Si nitride Si-N bond cleavage by OH⁻ (SiF3-N(SiH3)2 cluster, aqueous phase), 1 extra explicit H2O, 1 M etchant, associative mechanism by r2SCAN-D4/SMD//B3LYP-D4 (remark: this method missed its lab check; with so few waters the barrier may be far off; ωB97M-V's Si-N barriers are far below those from measured etch rates) -> effective activation Gibbs energy at 25 °C (maximum rise above the lowest preceding minimum, reactants included) 80.8 kJ/mol, log10 k (Eyring, per bond, k in s⁻¹, 25 °C, 1 M etchant) -1.4
hydrolysis of SiH2(OH)–GeH3 (a cluster mimicking SiGe) at the Si–Ge bond promoted by NH3(aq), 1 M etchant, 3 more waters treated explicitly, associative channel by r2SCAN-D4/SMD//B3LYP-D4 (remark: this method missed its lab check; ωB97M-V's barriers for Ge and SiGe are far above those from measured etch rates) -> effective activation Gibbs energy at 25 °C (maximum rise above the lowest preceding minimum, reactants included) 41.0 kJ/mol, log10 k (Eyring, per bond, k in s⁻¹, 25 °C, 1 M etchant) 5.6
H3PO4 cleavage of the Si-O bond in Si(CH2CH2CF3)(OH)2-OSiH3, a cluster model of a low-k film or silane monolayer, in aqueous solution, 3 additional explicit H₂O, etchant at 1 mol L⁻¹, alternative pathway (associative) rather than the lowest found by LC-ωPBE-D3(BJ)/SMD//B3LYP-D4 (remark: this method missed its lab check) -> effective activation Gibbs energy at 25 °C (maximum rise above the lowest preceding minimum, reactants included) 80.3 kJ/mol
reaction of the OH⁻ anion with WO2(OH)–OWO2OH (model compound for WO3) that cleaves the W–O linkage in water, reactants plus 2 explicit H2O, etchant conc. 1 M, hydrolysis route by ωB97M-V/SMD//B3LYP-D4 (remark: this method missed its lab check; rough, as its top isn't a saddle; the metal has fewer neighbors than in many solids, so may react far more easily than its film; the metal may hold too few waters; ωB97M-V's barriers on metals are below measured ones; forms with a further bridge, which can be much lower, were left out) -> effective activation Gibbs energy at 25 °C (maximum rise above the lowest preceding minimum, reactants included) 25.2 kJ/mol, log10 k (Eyring, per bond, k in s⁻¹, 25 °C, 1 M etchant) 8.4
reaction of the HF2⁻ anion with InF2(H2O)–NHIn(OH)2(H2O) (model compound for InN) that cleaves the In–N linkage in water, 3 additional explicit waters, etchant concentration 1 mol L⁻¹, via initial coordination of the entering ligand to the metal, not the lowest route located by ωB97M-V/SMD//B3LYP-D4 (remark: this method missed its lab check; the metal has fewer neighbors than in many solids, so may react far more easily than its film; the metal may hold too few waters; ωB97M-V's barriers on metals are below measured ones; forms with a further bridge, which can be much lower, were left out) -> effective activation Gibbs energy at 25 °C (maximum rise above the lowest preceding minimum, reactants included) 74.7 kJ/mol
the aqueous cleavage of the Si-O bond of Si(OH)2F-OSi(OH)3 (a cluster model of SiO2) by HF, 6 further explicit waters, etchant at 1 mol/L, an alternative to the lowest path found, associative path by LC-ωPBE-D3(BJ)/SMD//B3LYP-D4 (remark: this method missed its lab check) -> effective activation Gibbs energy at 25 °C (maximum rise above the lowest preceding minimum, reactants included) 43.6 kJ/mol
Si–Si oxidation reaction between the HO2⁻ anion and the SiH(SiH3)F–SiH3 molecular cluster model of silicon in water, 1 M etchant, +3 explicit H2O, multi-step oxidation by LC-ωPBE-D3(BJ)/SMD//B3LYP-D4 (remark: this method missed its lab check; another of the molecules may react from a side branch more easily) -> effective activation Gibbs energy at 25 °C (maximum rise above the lowest preceding minimum, reactants included) 49.1 kJ/mol
Ge-H cleavage, GeH2(SiH3)-H cluster for SiGe, F⁻ with NH4⁺, aqueous, 3 additional explicit water molecules, 1 M preassociated etchant, direct pathway without adduct formation by LC-ωPBE-D3(BJ)/SMD//B3LYP-D4 (remark: this method missed its lab check; ωB97M-V's barriers for Ge and SiGe are far above those from measured etch rates) -> effective activation Gibbs energy at 25 °C (maximum rise above the lowest preceding minimum, reactants included) 151.6 kJ/mol, log10 of the per-bond transition state theory rate in s⁻¹ at 25 °C with 1 M preformed etchant complex -13.8